scalar-relativistic r2SCAN run on free pair of neutral neon and xenon atoms, lowest-energy state found, separate α and β spatial orbitals finished: ⟨S²⟩ value at R = 0.2 Å = 2.00, ⟨S²⟩ value at R = 0.25 Å = 2.00, ⟨S²⟩ value at R = 0.3 Å = 2.01, ⟨S²⟩ value at R = 0.35 Å = 2.00, ⟨S²⟩ value at R = 0.4 Å = 2.00, ⟨S²⟩ value at R = 0.45 Å = 2.00
r2SCAN + T-matrix and Boltzmann transport run on β-SiC, O_C defect, 1 × 10²⁰ cm⁻³ defects in the +1 charge state, 1 unpaired electron each, excluding scattering by free carriers (remark: this method missed its lab check on dopants that give free carriers; the defect's scattering is probably a little low; leaves out scattering by the defect's spin or reorientation) finished: κ_lat at 300 K with boundary scattering (L = 20 nm) = 33.4 W/m·K, κ_lat at 300 K with boundary scattering (L = 100 nm) = 82.6 W/m·K, κ_lat at 300 K with boundary scattering (L = 1000 nm) = 146 W/m·K
CCSD(T)//PBE0-D3(BJ) run on gas-phase reaction SnH2Et2 → SnHEt2 + H finished: reaction enthalpy for bond cleavage at 298 K = 319.8 kJ mol⁻¹
r2SCAN+rVV10 run on SiH2(NEt2)2 adsorbed on amorphous Al2O3 with 7.2 OH per nm², molecular adsorption, coverage 0.45 nm⁻² (remark: one small patch, and a learned potential made the glass; the surface is metastable, as it has a lower form) finished: shortest bond from adsorbate N to surface Al = 2.10 Å, largest-magnitude change in Si-N bond length on adsorption (signed) = 0.112 Å, largest-magnitude change in C-N bond length on adsorption (signed) = 0.056 Å, largest-magnitude change in Si-H bond length on adsorption (signed) = -0.023 Å
transition-state theory on optB88-vdW//r2SCAN+rVV10 run on clean (111) facet of Pt, reaction MoCl5 → MoCl4* + Cl* at a full inhibitor layer of trimethoxy(propyl)silane (bound by Si(nPr)(OMe)3 → SiC6H15O3* + ½ H2; 1.8 per nm²), less one molecule per cell,, 1.67 nm² surface unit cell, gas-phase pressure of 10 Pa (remark: not checked against measurements; its electronic state is in doubt; with estimated vibrations) finished: activation energy for reaction out of the adsorbed state from the Arrhenius equation at 400 °C = 0.25 eV, log10 k_fwd (k_fwd in s⁻¹, adsorbed reactant) at 400 °C = 11.4, log10 of the rate constant of the reverse reaction in s⁻¹ at 400 °C = 10.8, log10 of the forward rate per site in s⁻¹ at 400 °C, ignoring the reverse reaction = 4.1
B2GP-PLYP-D3(BJ)//ωB97X-D3(BJ) run on gas-phase dissociative ionization e⁻ + AsH2Me → AsHMe⁺ + H + 2 e⁻ (remark: not checked against measurements) finished: 0 K thermochemical limit for the reaction = 11.48 eV
rev-vdW-DF2 run on TiCl₄* + H* → TiCl₃* + HCl* on TiN(100) (N/Ti termination) (remark: the saddle is only one stage's, and another may be higher; freeing the products takes more than this barrier; DFT didn't follow the whole path; a reactant or product has no intact minimum) finished: length of the breaking Ti-Cl bond in the transition state = 3.81 Å, TS Cl···H distance (bond formation) = 1.33 Å, transition-state imaginary-mode wavenumber with immobile slab atoms, sign dropped = 43 1/cm, q_ads(TS), net Bader charge = -0.48 e, ZPVE correction to the forward barrier height = 0.02 eV
r2SCAN on r2SCAN+rVV10 geometries run on uncovered (110) face of molybdenum, surface Mo atom (bonded to 10 Mo, and to C of the adsorbate; level with the adsorbate-free surface's top heavy atom) beside the adsorbed product of the step Ru(dmbd)(CO)3 → Ru(dmbd)(CO)2* + CO* (dmbd = 2,3-dimethylbutadiene), 0.89 nm⁻² coverage (remark: the product may have lower forms) finished: Bader charge on Mo in the ground state = 0.30 e, net Bader charge of the core-ionized molybdenum atom, core-hole charge included = -0.17 e
HISS run on diamond cubic Si, Hᵢ defect, spin state with total moment 1 μB for defect charge 0 and 0 μB for defect charge -1, metastable form of the defect at charge 0 (remark: one charge is never the lowest (negative U); such values missed their lab check) finished: Franck–Condon relaxation energy in charge state 0 after a vertical transition from charge state -1 = 0.16 eV, Huang–Rhys S of the final charge state 0 after a vertical transition at the geometry of charge state -1 = 6.1, energy of the effective phonon mode at charge 0, 1D configuration coordinate for the 0/-1 transition = 26 meV, Franck–Condon relaxation energy in charge state -1 after a vertical transition from charge state 0 = 0.18 eV, Huang–Rhys S of the final charge state -1 after a vertical transition at the geometry of charge state 0 = 6.8, energy of the effective phonon mode at charge -1, 1D configuration coordinate for the 0/-1 transition = 26 meV
r2SCAN+rVV10 run on ZrCl₄/Cu(111), clean surface, molecular adsorption, coverage 1.14 nm⁻² finished: surface deformation energy = 0.32 eV, adsorbate preparation energy = 2.49 eV, ΔE_int of the deformed adsorbate and slab = -4.21 eV, ΔE_c,nl on adsorption (nonlocal dispersion term) = -0.73 eV, change in zero-point energy upon adsorption = 0.00 eV, highest harmonic vibrational frequency of the adsorbate = 301 1/cm
r2SCAN+rVV10 run on α-cristobalite SiO2(101) with 4.9 single silanols per nm², Hf atom (in C8H19HfN2; bonded to 2 N and C, and to 2 O of the surface) of the adsorbed product of the step O-Hf(NEt2)3* → O-Hf(NEt2)(NEtCHMe)* + HNEt2 (earlier: Hf(NEt2)4 binds at O-H and loses NEt2 as HNEt2), coverage 0.61 per nm² (remark: the product may have lower forms) finished: shortest Hf–N bond = 1.94 Å, longest Hf-N bond distance = 2.12 Å, r(Hf-C) = 2.19 Å, shortest Hf–O bond length to the surface = 2.00 Å, d_max(Hf–O) to the surface = 2.27 Å, height above the topmost non-hydrogen atom of the adsorbate-free surface = 1.1 Å
r2SCAN+rVV10 run on Pca21-phase HfO₂ with Mo on 12.5% and vacancies on 6.25% of the cation sites, the vacancies compensating the dopant charge, fully relaxed, one Hf₂₆Mo₄O₆₄ SQS, uniform switching through the tetragonal P4_2/nmc structure (remark: not checked against measurements; the tetragonal structure is distorted) finished: polarization switching barrier = 86.9 meV per formula unit, energy offset of the reversed-polarization state from the starting state, without dopant migration = 44.8 meV per formula unit, half of the polarisation reversal 2P_s along the c-axis = 41.5 μC cm⁻²
r2SCAN meta-GGA run on C54 TiSi₂, B_Si defect (remark: not checked against measurements) finished: V_rel = -5.7 Å3, slope of the defect formation energy versus biaxial strain in the (001) plane (tensile positive) = 71 meV/%, slope of defect formation energy vs. axial tensile strain, uniaxial stress in the [100] direction = 27 meV/%
PBE0-D3(BJ) run on gas-phase reaction Rh(allyl)(C2H4)2 + H2 → RhH(C2H4)2 + propene (remark: not checked against measurements; the saddle lies below the separated products; oxidative addition wasn't searched) finished: enthalpy of activation at 298 K (one step, relative to separated reactants) = 41.6 kJ mol⁻¹, entropy change from separated reactants to the transition state of one step (298 K, 1 bar) = -126 J/(mol K)
transition-state theory on ωB97M-V//PBE0-D3(BJ) run on gas-phase reaction Hf(OiPr)4 → Hf(OH)(OiPr)3 + propene (remark: not checked against measurements) finished: log10 k_uni (s⁻¹) in the high-pressure limit at 200 °C = -16.1, log10 k_uni (s⁻¹) in the high-pressure limit at 300 °C = -10.8, log10 k_uni (s⁻¹) in the high-pressure limit at 400 °C = -7.1
r2SCAN meta-GGA run on wurtzite ZnO (P6₃mc, no. 186), Al_Zn defect, lowest-energy configuration for each charge state (remark: not checked against measurements) finished: defect relaxation volume in charge state +1 at E_F = E_VBM = -1.5 Å3, charge-state +1 relaxation volume, Fermi level pinned to the conduction band edge = 0.1 Å3, biaxial strain coefficient of the formation energy ((001) plane, tensile strain positive) in charge state +1, Fermi energy at the valence-band maximum = 2 meV/%, strain coefficient of the formation energy for uniaxial stress along [100], tension positive, charge state q = +1, E_F = VBM = 1 meV/%
r2SCAN+rVV10 run on Hf₀.₅Zr₀.₅O₂ in the tetragonal P42/nmc phase with 6.25% germanium substitution on the cation sublattice, coherent with the (111) plane of the polar phase at -3% biaxial strain, in its own most stable orientation, one SQS supercell (Hf₁₅Zr₁₅Ge₂O₆₄) (remark: not checked against measurements; the tetragonal cell is distorted, and is tetragonal only on average) finished: calculated energy gap (counting any defect levels) = 4.69 eV
rev-vdW-DF2//r2SCAN+rVV10 run on Mo native oxide, modeled as a-MoO₃ with 4.1 OH/nm², full inhibitor layer of butanethiol (bound by BuSH + OH* → C4H9S* + H2O), 1.46 nm² surface unit cell, packing density 4.1 molecules/nm² (remark: r2SCAN+rVV10 missed its lab check on layers' densities and losses; one patch of a glass that a learned potential made; the full layer is unfavourable at 200 °C and 100 Pa; this layer may not form) finished: mean per-molecule reaction energy (ΔE) = -0.13 eV, reaction energy for reinstating the most weakly bound molecule in the layer = 0.22 eV
r2SCAN + transition-state theory with a kT/h prefactor run on O vacancy in the vicinity of the a-InGaZn₄O₇/a-HfO₂ interface, 6.7 Å into the amorphous InGaZn4O7 from interface 1, total charge +2, reaction: H in the O vacancy + H on a nearby anion → the vacancy + H2 (remark: one path at one site in one model; an end point may not be fully relaxed; may include a change elsewhere in the stack; the reactants have a lower arrangement; not checked against measurements) finished: lg(k_f/s⁻¹), ZPE-corrected, at 125 °C = 9.1, lg(k_f/s⁻¹), ZPE-corrected, at 400 °C = 10.9
r2SCAN+rVV10 run on uncovered (0001) face of ruthenium, surface Ru atom (bonded to 9 Ru, and to O of the adsorbate; level with the adsorbate-free surface's top heavy atom; one of 2 alike) beside intact adsorbed MeSO3H, 0.99 nm⁻² coverage (remark: at best metastable, as a reacted form is lower) finished: shortest Ru–Ru bond length = 2.59 Å, largest bonded Ru–Ru distance = 2.75 Å, Ru–O bond length to the adsorbate = 2.31 Å
a collision-limit estimate on r2SCAN-D4//PBE0-D3(BJ) run on gas-phase reaction BH2Me → BH2 + Me (remark: not checked against measurements) finished: log10 of the upper-bound first-order rate constant (s⁻¹) in the high-pressure limit at 200 °C = -28.3, log10 of the upper-bound first-order rate constant (s⁻¹) in the high-pressure limit at 300 °C = -20.2, log10 of the upper-bound first-order rate constant (s⁻¹) in the high-pressure limit at 400 °C = -14.6
r2SCAN-D4/SMD//B3LYP-D4 run on aqueous oxidation of the Si-H bond of Si(SiH3)3-H (a cluster model of silicon) by H2O2 with HF, 3 more explicit waters, c(etchant) = 1 mol/L, etchant preassembled, oxidation in one step (remark: this method missed its lab check; B3LYP-D4 and ωB97M-V disagree, so the saddle may be misplaced) finished: free energy of activation ΔG_act (25 °C, max. rise from reactants or any prior minimum) = 91.9 kJ mol⁻¹, log10 k (Eyring, per bond, k in s⁻¹, 25 °C, 1 M preassociated etchant) = -3.3
ωB97M-V//ωB97X-D3(BJ) run on gas-phase ion-pair formation e⁻ + SnH2(PMe3) → SnH2⁻ + PMe3⁺ + e⁻ (remark: not checked against measurements) finished: 0 K thermochemical limit for the reaction = 7.78 eV
r2SCAN+rVV10 run on a-Si:H with 10 at.% H (H₁₂Si₁₀₈ model), reaction Si-H + H2 → Si-H + H2 of one molecule with one Si-H bond, cleaving one typical 1.5 Å bond, attacked Si center with r_Si–H = 1.50 Å and r_Si–Si = 2.33/2.35/2.48 Å, leaving H coordinated by 1 Si (remark: a learned potential made the glass; some cells of the glass have a lower form; an exchange, so it measures only a rearrangement of the glass) finished: ZPE correction to the reaction energy (relative to the free gas and the empty glass, by-product removed to the gas phase) = 0.00 eV
r2SCAN on r2SCAN+rVV10 geometries run on clean AlN(101̄0) slab, F atom (bonded to Al of the surface; F-surface Al 1.68 Å) of reacted SF6 (split into F3S (on N) and 3 × F (on Al)), 1.08 nm⁻² coverage (remark: other products may be lower) finished: Bader charge on F in the ground state = -0.87 e, net Bader charge of the core-ionized fluorine atom, core-hole charge included = -0.01 e, gain in QTAIM electron population of the adsorbate due to the core hole (exaggerates the charge transfer) = 0.13
RPBE//rev-vdW-DF2 run on reaction MoO(OH)* + H* → MoO* + H₂O* on Si-terminated tetragonal MoSi₂(112) (remark: the saddle is only one stage's, and another may be higher; DFT didn't follow the whole path) finished: activation energy relative to the separately adsorbed reactants = 1.65 eV
r2SCAN meta-GGA run on low-density non-crystalline InGaZnO₄ (mass density 4.75 g/cm³), O atom (bonded to 3 In and 1 Ga at 1.92 to 2.41 Å), pristine, quenched model 5 (remark: such values missed their lab check; a learned potential made the glass) finished: ¹⁷O quadrupole coupling C_Q (eQV_zz/h) = -2.93 MHz, η_Q = 0.53
RPBE//rev-vdW-DF2 run on SiF* + H* → HF* + Si* on the silicon-terminated (112) surface of tetragonal WSi₂ (remark: the surface itself rearranges) finished: activation energy relative to the separately adsorbed reactants = 1.97 eV
r2SCAN meta-GGA run on CdS (P6₃mc, no. 186), Ca_Cd at the (0001) I2 stacking fault, net charge 0 e finished: calcium Bader net charge at the nearest site to the fault plane = 1.52 e, nearest-neighbour distance of Ca at the site closest to the fault plane = 2.682 Å, QTAIM charge of Ca at a site remote from the fault = 1.52 e, nearest-neighbor distance of Ca far from the fault = 2.68 Å, relaxation volume far from the fault = 10.0 Å3
r2SCAN+rVV10 run on (0001) surface of β-Si₃N₄ bearing 6.0 NH₂ and 6.0 NH per square nanometer, band of the scissor of NH2 bonded to Si (3 modes per cell) at the reacting site after the step N-H* + Hf(MeCp)2Me(OMe) → N-Hf(MeCp)2(OMe)* + CH4, 1.5 nm² surface cell (remark: not checked against measurements; the product may have lower forms) finished: I_IR per cell (E ⊥ surface) = 71 km/mol
r2SCAN+rVV10 run on vacancy-compensated Al-doped ZrO₂ (monoclinic, P21/c) with 12.5% Al on cation sites and 3.12% vacancies on O sites, zero stress, one Zr₂₈Al₄O₆₂ special quasirandom structure (SQS) (remark: not checked against measurements) finished: average high-frequency dielectric constant ε_∞ = 4.67
HSE06 on r2SCAN geometries run on amorphous Ga-Zn oxide (Ga:Zn = 5:1), O atom (bonded to 2 Ga and 1 Zn; 3.76 Å from the defect) at an O vacancy (charge +2; the missing O was bonded to 2 Ga and 2 Zn; nearest metals Ga at 2.2 Å, Ga at 2.4 Å, Zn at 2.5 Å, Zn at 2.7 Å and Ga at 3.0 Å) (remark: such values missed their lab check; a learned potential made the glass; includes a lasting rearrangement of the glass) finished: ¹⁷O quadrupole coupling C_Q (eQV_zz/h) = 5.47 MHz